First-principles data

compound & symmetry & case & functional & net magnetic moment μ [μB/atom] \\
\hline
Ag1 Co1 Cu1 Sn1 & R3m, rhombohedral & - & DFT (PBEsol) & 0.29 \\
Fe3 Ge1 O5 & Pmn2_1, orthorhombic & - & r2SCAN meta-GGA & 0.00 \\
ordered VS1.75Se0.25 & R3m, rhombohedral & using the Hf4S7Se cell parameters & r2SCAN meta-GGA & 0.33 \\
S5 Se3 V1 W3 & P3m1, trigonal & - & optB86b-vdW & 0.06 \\
B2 Co1 Fe1 & Pmn2_1, orthorhombic & (001) in-plane biaxial strain of +2% & DFT (PBE) & 0.28 \\
Co2CrSi & Fm-3m & - & DFT (PBE) & 1.00 \\
strontium copper tungstate & Fm-3m, cubic & at p = 2 GPa & r2SCAN meta-GGA & 0.10 \\
yavapaiite-type BaMoP2O8 & - & ε_biax = +2% in the (001) plane, all other strains zero & DFT-LDA & 0.17 \\